[DFT (PBEsol)] Be3MnAu3Cd (R3): magnetic moment = 0.00 μB/atom
[PET-OMat-S (machine-learned potential)] NbV3O8 (P2/m): bulk modulus B_0 = 188 GPa
[DFT (PBEsol)] Li2I3 (R-3c): V/N = 28.8 Å³ per atom
[SevenNet-l3i5 (machine-learned potential)] CaAgCoAs2 (I-4m2), -1.5% biaxial strain parallel to (001), zero out-of-plane strain: E_strained − E_unstrained = 4.059 meV atom⁻¹, average in-plane stress (tensile positive) = -2.349 GPa
[MACE-MPA-0 (machine-learned potential)] BaSrIrO4 (I4mm) (remark: without LO-TO splitting): ω_max(Γ) = 555 1/cm
[DFT-LDA] InAlS3 (P63/mmc): V/N = 20.0 Å³ per atom
[r2SCAN meta-GGA] Pb4Zr2Sb2O13 (Imm2), -3.6% [100] uniaxial strain: V/N = 14.3 Å³ per atom
[DFT (PBE)] TaWMoP3 (Cm), (100)-plane biaxial strain: -2%: lattice constant a = 8.692 Å, cell parameter along the b axis = 3.202 Å, cell parameter along the c axis = 6.403 Å, crystallographic density D_x = 10.49 g/cm3, average nearest-neighbor distance = 2.441 Å, shortest P nearest-neighbour distance = 2.422 Å